Simulation summary

## Cr5Ti in C2/m, monoclinic, (010) biaxial strain, ε∥ = -2.4%, ε⊥ = 0
r2SCAN meta-GGA results
average nearest-neighbor distance: 2.424 Å
shortest bond length from Ti to its first coordination sphere: 2.432 Å
maximum first-shell Ti–neighbour separation r_max: 2.818 Å

## Be2SSe in I-42d, +1.6% uniaxial strain along [100], other dimensions held
r2SCAN meta-GGA results
average nearest-neighbor distance: 2.159 Å
shortest bond length from Be to its first coordination sphere: 2.132 Å
maximum first-shell Be–neighbour separation r_max: 2.240 Å

## Sn2SeTe in R-3m, rhombohedral, fixed Pb2SeTe cell
GGA-PBEsol results
average nearest-neighbor distance: 3.117 Å
average Sn-site bond length (6 nearest neighbors): 3.136 Å

## SnCd3Se4 in I-42m, tetragonal, fixed Cd3ZnSe4 cell
HSE06 hybrid DFT results
average nearest-neighbor distance: 2.584 Å
average Sn-site bond length (4 nearest neighbors): 2.776 Å